Co3CuPt4 (P4/mmm, tetragonal) / optB88-vdW / net spin moment 0.86 Bohr magnetons per atom
FeIr2Pt(100) surface (I-4m2, tetragonal), 7.6 Å film / HSE06 / net spin moment 1.10 Bohr magnetons per atom